Computed values

| crystal | space group | functional | MCA constant K from self-consistent r2SCAN calculations [MJ/m³] | MAE per magnetic atom (r2SCAN, self-consistent) [meV] |
|---|---|---|---|---|
| CrPoI | #216 | r2SCAN with spin-orbit coupling, self-consistent | 1.51 | 0.881 |
| WFe2CoP2 | #31 | r2SCAN with spin-orbit coupling, self-consistent | 3.83 | 1.607 |
| Fe4CoPd6Pt7 | #38 | r2SCAN with spin-orbit coupling, self-consistent | 1.09 | 0.351 |
| FePdPt | #99 | r2SCAN with spin-orbit coupling, self-consistent | 3.19 | 0.851 |
| MnV5Te6 | #162 | r2SCAN with spin-orbit coupling, self-consistent | -0.75 | -0.216 |
| Mn5Ir3 | Cmmm | r2SCAN with spin-orbit coupling, self-consistent | 4.10 | 0.565 |
| Co3B | I-4 | r2SCAN with spin-orbit coupling, self-consistent | 0.26 | 0.020 |
| Fe14CoGaGe4 | I-4 | r2SCAN with spin-orbit coupling, self-consistent | 0.33 | 0.033 |